First-principles data

V_O–H complex near the a-HfO<sub>2</sub>/a-InGaZn<sub>4</sub>O<sub>7</sub> interface, depth in a-InGaZn<sub>4</sub>O<sub>7</sub> = 0.9 Å, relative to interface 2 | hybrid DFT (HSE06) (remark: one site in one model; the passivant doesn't stay bonded at the defect; its depth differs with its charge) | spin-only total magnetic moment of the supercell, charge state +3: 0.00 μ_B | distance from the H atom to its nearest bonded neighbor, O, in the +3 charge state: 0.962 Å | IAO charge of the H atom, charge state +3: 0.34 e
free-standing Janus MoSSe ML (2H) containing W at one Mo site | hybrid DFT (HSE06) (remark: such sites, shapes and spins missed their lab check) | μ<sub>spin</sub>, net, at charge 0: 0.0 μ_B | distance from W to the nearest S atom, charge state q = 0: 2.39 Å | Bader partial charge on the W atom, cell charge 0: 1.36 e
a Si dangling bond (backed by three C) near the interface of SiO2 on 4H-SiC(1-100), 0.4 Å into the 4H-SiC from interface 2 | hybrid DFT (HSE06) (remark: one site in one model) | spin-only total magnetic moment of the supercell, charge state +1: 0.00 μ_B | distance from the Si atom to its nearest bonded neighbor, O, in the +1 charge state: 1.761 Å | IAO charge of the Si atom, charge state +1: 1.27 e
Re on W's site in free-standing monolayer 2H-WSe2 | hybrid DFT (HSE06) (remark: such sites, shapes and spins missed their lab check) | μ<sub>spin</sub>, net, at charge -1: 0.0 μ_B | distance from Re to the nearest Se atom, charge state q = -1: 2.44 Å | Bader partial charge on the Re atom, cell charge -1: 0.63 e
an O vacancy with added Cl near the interface of amorphous SiO2 on amorphous InGaZnO4 (model 2), 1.7 Å into the amorphous SiO2 from interface 1 | hybrid DFT (HSE06) (remark: one site in one model) | spin-only total magnetic moment of the supercell, charge state +1: 0.00 μ_B | distance from the Cl atom to its nearest bonded neighbor, Si, in the +1 charge state: 2.114 Å | IAO charge of the Cl atom, charge state +1: -0.13 e
one H2 molecule on free-standing pristine monolayer InSe, at the vdW adsorption minimum | r2SCAN+rVV10 | total magnetic moment μ<sub>tot</sub> (spin contribution): 0.00 μ_B
titanium adatom on free-standing single-layer 1T-ZrSe<sub>2</sub> | hybrid DFT (HSE06) (remark: may be a broken-symmetry spin state; such sites, shapes and spins missed their lab check) | μ<sub>spin</sub>, net, at charge -2: 0.0 μ_B
interstitial Al in a-SiOₓ with stoichiometry parameter x = 1.75, for q = 0, averaged over cells with only the lowest-energy site of each counted | DFT (r2SCAN) (remark: the glass is a bond-switching model) | net spin magnetization: 1 μ_B
one hydrogen atom on suspended monolayer 1H-WS<sub>2</sub> with a single top-side sulfur vacancy, translocation transition state | RPBE-D3(0) on r2SCAN+rVV10 geometries | total magnetic moment μ<sub>tot</sub> (spin contribution): 1 μ_B
interstitial hydrogen near the interfaces of Si<sub>3</sub>N<sub>4</sub> with the two polar faces of GaN, in amorphous Si<sub>3</sub>N<sub>4</sub>, 1.8 Å from interface 2 with N-face GaN(000-1), bonded to 1 N in charge state +1 and to 1 Si in charge state -1 | hybrid DFT (HSE06) (remark: one site in one model; the H stays a proton, with its electrons on the stack's own atoms) | spin-only total magnetic moment of the supercell, charge state 0: 1 μ_B | distance from the H atom to its nearest bonded neighbor, N, in the 0 charge state: 1.014 Å | IAO charge of the H atom, charge state 0: 0.30 e | highest Hirshfeld atomic spin density, on Si, q = 0: 0.43 μ_B
H interstitial near the amorphous Hf<sub>0.5</sub>Zr<sub>0.5</sub>O<sub>2</sub>/amorphous SiO<sub>2</sub> interface, 0.1 Å from interface 1 in a-Hf<sub>0.5</sub>Zr<sub>0.5</sub>O<sub>2</sub>, bonded to 1 O for q = +1 and to 1 Hf for q = -1 | hybrid DFT (HSE06) (remark: one site in one model) | spin-only total magnetic moment of the supercell, charge state -1: 0.00 μ_B | distance from the H atom to its nearest bonded neighbor, Hf, in the -1 charge state: 1.804 Å | IAO charge of the H atom, charge state -1: -0.27 e
V_O complex with 2 N replacing 2 neighboring O, near the a-Al<sub>2</sub>O<sub>3</sub>/a-InGa<sub>3</sub>Zn<sub>2</sub>O<sub>8</sub> interface, depth in a-InGa<sub>3</sub>Zn<sub>2</sub>O<sub>8</sub> = 0.3 Å, relative to interface 1 | hybrid DFT (HSE06) (remark: one site in one model) | spin-only total magnetic moment of the supercell, charge state -2: 0.00 μ_B
interstitial H near the interface of Si3N4 on Si(001), 8.5 Å into the Si from interface 1, bonded to 2 Si at charge +1, bonded to 1 Si at charge -1 | hybrid DFT (HSE06) (remark: one site in one model) | spin-only total magnetic moment of the supercell, charge state -1: 0.00 μ_B | distance from the H atom to its nearest bonded neighbor, Si, in the -1 charge state: 1.697 Å | IAO charge of the H atom, charge state -1: -0.25 e
V_O–S complex near the a-Al<sub>2</sub>O<sub>3</sub>/a-InGaZnO<sub>4</sub> interface, depth in a-Al<sub>2</sub>O<sub>3</sub> = 5.1 Å, relative to interface 1 | hybrid DFT (HSE06) (remark: one site in one model) | spin-only total magnetic moment of the supercell, charge state +3: 1 μ_B | distance from the S atom to its nearest bonded neighbor, O, in the +3 charge state: 1.559 Å | IAO charge of the S atom, charge state +3: 0.61 e | highest Hirshfeld atomic spin density, on S, q = +3: 0.61 μ_B
interstitial O near the Si(110)/SiO<sub>2</sub> interface, 2.0 Å into the Si from interface 1, bonded to 2 Si at charge 0 | hybrid DFT (HSE06) (remark: one site in one model) | spin-only total magnetic moment of the supercell, charge state 0: 0.00 μ_B | distance from the O atom to its nearest bonded neighbor, Si, in the 0 charge state: 1.612 Å | IAO charge of the O atom, charge state 0: -0.92 e
near-interface oxygen vacancy in a-Al<sub>2</sub>O<sub>3</sub>/a-InGaZn<sub>4</sub>O<sub>7</sub>, interface 1, depth 4.1 Å into a-Al<sub>2</sub>O<sub>3</sub>, 3 aluminum neighbors | hybrid DFT (HSE06) (remark: one site in one model; the defect moves or rebonds away from this site) | spin-only total magnetic moment of the supercell, charge state +2: 0.00 μ_B | closest Al–Al distance across the vacancy at charge +2: 2.67 Å
interstitial Na near the interface of SiO2 on Si3N4, 2.9 Å into the amorphous SiO2 from interface 2, bonded to 6 O at charge +1 | hybrid DFT (HSE06) (remark: one site in one model) | spin-only total magnetic moment of the supercell, charge state +1: 0.00 μ_B | distance from the Na atom to its nearest bonded neighbor, O, in the +1 charge state: 2.372 Å | IAO charge of the Na atom, charge state +1: 0.84 e
gold adatom on free-standing single-layer 1T-SnS<sub>2</sub> | hybrid DFT (HSE06) (remark: such sites, shapes and spins missed their lab check) | μ<sub>spin</sub>, net, at charge -1: 0.0 μ_B | distance from Au to the nearest S atom, charge state q = -1: 2.31 Å | perpendicular height of the Au atom above the sheet's outermost atomic plane for q = -1: 0.58 Å | Bader partial charge on the Au atom, cell charge -1: 0.07 e
an O vacancy with added S near the interface of amorphous Al2O3 on amorphous In3GaZn2O8, 0.4 Å into the amorphous In3GaZn2O8 from interface 1 | hybrid DFT (HSE06) (remark: one site in one model) | spin-only total magnetic moment of the supercell, charge state +1: 1 μ_B | distance from the S atom to its nearest bonded neighbor, Ga, in the +1 charge state: 2.314 Å | IAO charge of the S atom, charge state +1: -0.36 e | highest Hirshfeld atomic spin density, on S, q = +1: 0.48 μ_B
O vacancy with added NH near the interface of amorphous Al2O3 on bixbyite In2O3(001), depth in a-Al<sub>2</sub>O<sub>3</sub> = 0.1 Å, relative to interface 1 | hybrid DFT (HSE06) (remark: one site in one model) | spin-only total magnetic moment of the supercell, charge state +2: 2 μ_B | highest Hirshfeld atomic spin density, on O, q = +2: 0.81 μ_B
La-decorated O vacancy (2 adjacent Hf replaced with 2 La) in the vicinity of the a-HfO<sub>2</sub>-on-a-In<sub>2</sub>O<sub>3</sub> interface, depth in a-HfO<sub>2</sub> = 5.4 Å, relative to interface 1 | hybrid DFT (HSE06) (remark: one site in one model) | spin-only total magnetic moment of the supercell, charge state +1: 1 μ_B | highest Hirshfeld atomic spin density, on O, q = +1: 0.53 μ_B
Cr on Zr's site in free-standing monolayer 1T-ZrS2 | hybrid DFT (HSE06) (remark: the spin is unsure; may be a broken-symmetry spin state; a carrier spreads over the cell; such sites, shapes and spins missed their lab check) | μ<sub>spin</sub>, net, at charge 0: 2 μ_B
Ge vacancy near the heterointerface of Si<sub>0.75</sub>Ge<sub>0.25</sub> coherently grown on Si(001), 2.1 Å into the Si<sub>0.75</sub>Ge<sub>0.25</sub> from interface 1, site bonded to 4 Si | hybrid DFT (HSE06) (remark: one site in one model) | spin-only total magnetic moment of the supercell, charge state +1: 1 μ_B | closest Si–Si distance across the vacancy at charge +1: 3.16 Å | highest Hirshfeld atomic spin density, on Si, q = +1: 0.44 μ_B
a vacancy of S beside a vacancy of S across the layer in free-standing monolayer 1T-PtS2 | hybrid DFT (HSE06) (remark: such sites, shapes and spins missed their lab check) | μ<sub>spin</sub>, net, at charge +2: 0.0 μ_B | μ<sub>spin</sub>, net, at charge +1: 1 μ_B | μ<sub>spin</sub>, net, at charge -1: 1 μ_B